DFT results

compound; symmetry; method; remark; energy of mixing from Rb2LuGaBr6 and Rb2LuGaCl6 in the R-3 structure [meV/atom]
triclinic Rb2LuGaBrCl5; #1; HSE; doubtful: the cell and its end members may not have kept one structure; -1.548
triclinic Rb2LuGaBr5Cl; #1; r²SCAN; doubtful: the cell and its end members may not have kept one structure; -3.057